Calculated properties

* Ba2IrO6 (barium iridium oxide) [Fm-3m], +4.5% biaxial strain in the (110) plane: r2SCAN+SOC average DOS within approximately ±0.2 eV of the Fermi level 0.650 states/eV per atom, elastic strain energy 17.97 meV atom⁻¹, average of the two in-plane principal stresses (tension taken as positive) 3.969 GPa
* Sc4BiSe3 [Pmmm]: r2SCAN average DOS within approximately ±0.2 eV of the Fermi level 0.566 states/eV per atom
* Pt2Sn3 intermetallic [R-3c]: MS-PBEl (remark: doubtful) average DOS within approximately ±0.2 eV of the Fermi level 0.335 states/eV per atom
* VWGe4 (vanadium tungsten germanide) [C2/m]: vdW-DF2 average DOS within approximately ±0.2 eV of the Fermi level 0.485 states/eV per atom
* Mo2Co intermetallic [I4/mcm], -2.25% uniaxial strain along [110]: HSEsol average DOS within approximately ±0.2 eV of the Fermi level 0.733 states/eV per atom
* Sn2MoSe2Te4 [P3m1]: OFR2 average DOS within approximately ±0.2 eV of the Fermi level 0.489 states/eV per atom
* Co2PtPd intermetallic [P4/mmm]: HSE06 average DOS within approximately ±0.2 eV of the Fermi level 0.454 states/eV per atom, spin polarization around the Fermi energy -53.62 %, largest atomic spin magnetic moment 2.377 μ_B
* Y5C (yttrium carbide) [R-3m]: PBEsol average DOS within approximately ±0.2 eV of the Fermi level 1.063 states/eV per atom
* SnPdTe3Se [P3m1]: vdW-DF2 average DOS within approximately ±0.2 eV of the Fermi level 0.438 states/eV per atom
* Mn3Ga4 [Immm]: HLE17 average DOS within approximately ±0.2 eV of the Fermi level 0.454 states/eV per atom, spin polarization around the Fermi energy -34.68 %, largest atomic spin magnetic moment 3.772 μ_B
* InAl2C (indium aluminum carbide) [P63/mmc], at 6 GPa: PBEsol+D3(BJ) average DOS within approximately ±0.2 eV of the Fermi level 0.134 states/eV per atom
* La3Pd2Ge2 [Immm]: PBEsol average DOS within approximately ±0.2 eV of the Fermi level 0.878 states/eV per atom
* LuB2C2 [P4/mbm], +4.5% shear strain between [110] and [001]: LDA average DOS within approximately ±0.2 eV of the Fermi level 0.162 states/eV per atom
* MnRh2Al4 intermetallic [R-3m]: PBEsol average DOS within approximately ±0.2 eV of the Fermi level 0.347 states/eV per atom, spin polarization around the Fermi energy -20.82 %, largest atomic spin magnetic moment 2.935 μ_B, MAE (positive for easy axis) 0.005 meV atom⁻¹, MAE per unit volume (positive for easy-axis anisotropy) 0.056 MJ/m³, local orbital moment on the most magnetic species 0.027 μ_B
* V6GeSi [Pm-3], at 6 GPa: AM05 average DOS within approximately ±0.2 eV of the Fermi level 1.442 states/eV per atom
* Ba2PVN4 [P4mm]: SCAN average DOS within approximately ±0.2 eV of the Fermi level 0.185 states/eV per atom, spin polarization around the Fermi energy 39.36 %, largest atomic spin magnetic moment 1.030 μ_B
* delta-HfN: TASK average DOS within approximately ±0.2 eV of the Fermi level 0.283 states/eV per atom, mean magnitude of the group velocity on the Fermi surface 11.56 10⁵ m/s
* BaAs3 [C2/m]: AM05 average DOS within approximately ±0.2 eV of the Fermi level 0.111 states/eV per atom
* P [Pm-3m], at 5 GPa: LDA average DOS within approximately ±0.2 eV of the Fermi level 0.296 states/eV per atom, mean magnitude of the group velocity on the Fermi surface 16.09 10⁵ m/s
* YPd [Pm-3m]: mBEEF average DOS within approximately ±0.2 eV of the Fermi level 0.559 states/eV per atom, mean magnitude of the group velocity on the Fermi surface 7.810 10⁵ m/s, total-energy difference E − E_Cmcm 31.81 meV atom⁻¹
* Mo4HfSiN2 [P-6m2]: LDA average DOS within approximately ±0.2 eV of the Fermi level 0.753 states/eV per atom
* LuNiSi (lutetium nickel silicide) [I41md]: LDA+U average DOS within approximately ±0.2 eV of the Fermi level 0.660 states/eV per atom
* Ag8Pd intermetallic [P-3m1]: HSE06 average DOS within approximately ±0.2 eV of the Fermi level 0.233 states/eV per atom
* BaCuZn3 intermetallic [Pm-3m], on the lattice of BaPtZn3: LDA+SOC average DOS within approximately ±0.2 eV of the Fermi level 0.619 states/eV per atom
* LuCo2Ga2 intermetallic [I4/mmm]: r2SCAN average DOS within approximately ±0.2 eV of the Fermi level 0.483 states/eV per atom
* MoAu3 [R-3m]: AM05 (remark: doubtful) average DOS within approximately ±0.2 eV of the Fermi level 0.664 states/eV per atom
* Ti2ReIr2CoAl2 [P-4m2]: AM05 average DOS within approximately ±0.2 eV of the Fermi level 0.308 states/eV per atom, largest atomic spin magnetic moment 0.001 μ_B
* Ba2IrPdO6 (barium iridium palladium oxide) [Fm-3m], on the lattice of Ba2IrNiO6: PBEsol (remark: doubtful: the cells may be in different spin or electronic states, so their differences needn't come from the stated change) average DOS within approximately ±0.2 eV of the Fermi level 1.177 states/eV per atom, polycrystalline shear modulus in the Voigt-Reuss-Hill approximation 45.90 GPa, aggregate Young's modulus Y (VRH) 127.2 GPa, elastic constant C11 240.3 GPa, elastic constant C12 157.8 GPa, elastic constant C44 49.26 GPa
* La2Lu2Ge2O [I4/mmm]: PBEsol average DOS within approximately ±0.2 eV of the Fermi level 0.966 states/eV per atom, polycrystalline shear modulus in the Voigt-Reuss-Hill approximation 46.68 GPa, aggregate Young's modulus Y (VRH) 118.0 GPa, elastic constant C11 168.2 GPa, elastic constant C12 58.42 GPa, elastic constant C13 37.77 GPa
* Ni5Sn2 intermetallic [P4/mmm]: WC average DOS within approximately ±0.2 eV of the Fermi level 0.438 states/eV per atom
* Au2MgZn intermetallic [P4/mmm], on the lattice of Au2AgZn: PBEsol average DOS within approximately ±0.2 eV of the Fermi level 0.247 states/eV per atom, mean magnitude of the group velocity on the Fermi surface 10.67 10⁵ m/s
* TiPtSi2 (titanium platinum silicide) [Pmmm]: AM05 average DOS within approximately ±0.2 eV of the Fermi level 0.539 states/eV per atom, mean magnitude of the group velocity on the Fermi surface 4.459 10⁵ m/s